{"compound": "amorphous Ga-Zn oxide (Ga:Zn = 1:2)", "system": "Zn atom (bonded to 4 O; to 5 O without the defect; 3.87 Å from the defect) at interstitial H (charge -1; as a hydroxyl; nearest metals Zn at 2.3 Å, Zn at 2.4 Å, Zn at 2.6 Å, Zn at 2.7 Å and Ga at 3.0 Å)", "method": "r2SCAN", "remark": "such values missed their lab check; a learned potential made the glass; metals trap two of the electrons, and in HSE06 such forms are almost never as stable as charge +1; includes a lasting rearrangement of the glass", "C_Q(⁶⁷Zn) [MHz]": 32.5, "η (EFG)": 0.84}